Calculated properties

r2SCAN+rVV10 predicts that the band of the antisymmetric deformation of CH3 bonded to Si (2 modes per cell) at the reacting site after the step SiH3CH3(g) → SiH2CH3* + H* (at the two atoms of one dimer (bare Si and bare Ge)) on clean Si(001)-2×1 (2.4 nm² cell) (remark: the product may have lower forms) has an intensity-weighted mean harmonic frequency of 1438 1/cm and a harmonic freq. (deuterated, H → D) of 1038 1/cm.